Simulation summary

BaMgSiS4 (P21/m), Al at the Mg position, substituted fraction x = 1/4 | MACE-MPA-0 (machine-learned potential) | substitution energy E_sub 1.45 eV
VRh2Ga (P4/mmm), (110) surface, 5.9 Å film | PBEsol | density of states within about 0.2 eV of the Fermi energy 0.866 states/eV per atom
Sr3SeTe2 (Immm), (100)-oriented surface, 9.1 Å thin film | HSE06 | IP 4.75 eV
CaMn2Sb2 (P-3m1), (11-20)-oriented surface, 4.2 Å thin film | PBEsol (remark: not the ground state) | mean nearest-neighbour (NN) spacing 2.691 angstrom | slab thickness between the outermost nuclei 2.616 angstrom | shortest interatomic distance d_min 2.584 angstrom
TiRh3 (Pm-3m) | HSEsol | density of states within about 0.2 eV of the Fermi energy 0.605 states/eV per atom | mean Fermi speed 5.475 10⁵ m/s
LaPd6Te2 (Cm) | r²SCAN+SOC | density of states within about 0.4 eV of the Fermi energy 0.472 states/eV per atom
CsGaBiH (P3m1), (11-20)-oriented surface, 13.6 Å thin film | HSE06 | CBM depth below vacuum 2.34 eV
CaPd2O4 (I41/a) | SOGGA | density of states within about 0.4 eV of the Fermi energy 0.704 states/eV per atom